{"formula": "Ac2PuO6", "sg": "P-3m1, #164", "xc": "r²SCAN", "remark": "the magnetic order is undecided", "largest local moment [Bohr magnetons]": 2.04, "saturation magnetization [T]": 0.17, "E(lowest non-FM order) − E(FM) [meV per magnetic atom]": 0.0}
{"formula": "InAsTe3", "sg": "R3m", "xc": "vdW-DF-cx", "magnetic moment [μ_B/atom]": 0.00}
{"formula": "NaInO", "sg": "C2/m, #12", "xc": "HSE06", "calculated Eg [eV]": 0.00}
{"formula": "La2MgNiO6", "sg": "R-3", "xc": "r²SCAN+U", "modulus of rigidity (G) [GPa]": 76, "Young modulus [GPa]": 199}
{"formula": "V8Ga4CN3", "sg": "P-3m1, #164", "xc": "r²SCAN", "mass per unit volume [g cm⁻³]": 6.61, "decomposition energy ΔEd (compound minus competing phases) [meV/atom]": 8, "cohesive energy Ec [eV/atom]": 5.21, "total DOS at the Fermi energy [per eV per atom]": 0.68}
{"formula": "TiVH4", "sg": "R-3m, #166", "xc": "the RPA on formation and cohesion (on r²SCAN's orbitals)", "remark": "from hcp Ti", "RPA-calculated E_form [eV/atom]": -0.29}
{"formula": "Sr6ZrSe8", "sg": "Fm-3m, #225", "xc": "r²SCAN+rVV10", "bulk modulus K [GPa]": 43}
{"formula": "Zr4CuGa", "sg": "I422", "xc": "r²SCAN", "remark": "the crystal is unstable", "energy release (−ΔE) on reactive uptake of H2 [eV per molecule]": 1.92}
{"formula": "(10-14) KScO2 surface", "sg": "R-3m, #166", "xc": "r²SCAN", "E_surf [J m-2]": 0.62}
{"formula": "Tb2W2C3", "sg": "C2/m, #12", "xc": "r²SCAN", "remark": "4f moments left out", "magnetic moment [μ_B/atom]": 0.00}
{"formula": "(112) Eu3Pd3ZnAs4 surface", "sg": "Pmmm, #47", "xc": "r²SCAN", "E_surf [J m-2]": 0.70}
{"formula": "RuAl12", "sg": "Im-3", "xc": "r²SCAN", "magnetic moment [μ_B/atom]": 0.00}
{"formula": "Ba2H3I", "sg": "P-3m1", "xc": "r²SCAN+rVV10", "calculated Eg [eV]": 2.67}
{"formula": "Ca2Nb2O7", "sg": "Cmcm, #63", "xc": "r²SCAN", "mass per unit volume [g cm⁻³]": 4.28, "decomposition energy ΔEd (compound minus competing phases) [meV/atom]": 48, "cohesive energy Ec [eV/atom]": 6.51, "expt.": "Ca2Nb2O7 (phase not stated): density 4.39 g/cm³"}
{"formula": "AuScO2", "sg": "P63/mmc", "xc": "r²SCAN", "V/N [Å^3/atom]": 13.8}
{"formula": "beta-SrCN2", "sg": "R-3m, #166", "xc": "r²SCAN", "modulus of rigidity (G) [GPa]": 13, "Young modulus [GPa]": 36}
{"formula": "Cs2MoS4", "sg": "Pnma, #62", "case": "light: 405, lifetime: 1, gap: G0W0, bands: semilocal", "xc": "AMSET (on r²SCAN's bands)", "electron mobility in the cell [cm2/V·s]": 3.1, "μp in the cell [cm2/V·s]": 1.4}
{"formula": "antiperovskite Fe3NiN", "xc": "r²SCAN", "ΔEf [eV/atom]": -0.05}
{"formula": "(301) KCl5 surface", "sg": "P-1, #2", "xc": "r²SCAN+rVV10", "E_surf [J m-2]": 0.16}
{"formula": "MnCo5Al4", "sg": "P4/mmm", "xc": "r²SCAN", "V/N [Å^3/atom]": 11.4}
{"formula": "AgMg2InSe4", "sg": "Cm, #8", "xc": "r²SCAN+rVV10", "calculated min. direct gap [eV]": 0.60}
{"formula": "SrCoN", "sg": "P42/mmc", "xc": "r²SCAN", "remark": "not an altermagnet", "current spin polarization P (maximized over direction) [%]": 0.00, "maximum altermagnetic spin splitting [eV]": 0.00, "mean altermagnetic spin-splitting energy ⟨ΔE⟩ [eV]": 0.000}
{"formula": "Ba6N3Br2F", "sg": "P-3m1, #164", "xc": "derived from diffusion Monte Carlo on cohesion (with LDA's fixed nodes) and from the RPA on formation and cohesion (on r²SCAN's orbitals)", "RPA underestimation of the cohesive energy [eV/atom]": 0.18}
{"formula": "(023) Ho4InS2 surface", "sg": "Cmcm, #63", "xc": "r²SCAN+rVV10", "E_surf [J m-2]": 1.22}